Computed values

rev-vdW-DF2 predicts that the conversion of adsorbed Al(C$_{2}$H$_{5}$)$_{2}$ and adsorbed NiCl$_{2}$ into adsorbed Al(C$_{2}$H$_{5}$)$_{2}$Cl and adsorbed NiCl on Al/Ni-terminated NiAl(110) (remark: the saddle is only one stage's, and another may be higher; DFT didn't follow the whole path) has a Ni-Cl separation at the saddle point for the dissociating bond of 3.89 Å, a d$_{TS}$(Al-Cl), forming bond of 2.35 Å, an imaginary frequency of the transition state (magnitude, rigid slab) of 20 cm^-1, a Bader charge on the adsorbate in the transition state (net) of -1.04 e and an E$_{ZPE}$(TS) − E$_{ZPE}$(IS) of -0.01 eV.
rev-vdW-DF2 gives the reaction Ni(tmeda)Cl* → Ni(tmeda)* + Cl* on Ni-terminated δ-Ni2Si(100) (axes b < a < c) (tmeda: tetramethylethylenediamine) a Ni-Cl separation at the saddle point for the dissociating bond of 2.65 Å, an imaginary frequency of the transition state (magnitude, rigid slab) of 59 cm^-1, a Bader charge on the adsorbate in the transition state (net) of -0.26 e and an E$_{ZPE}$(TS) − E$_{ZPE}$(IS) of 0.01 eV.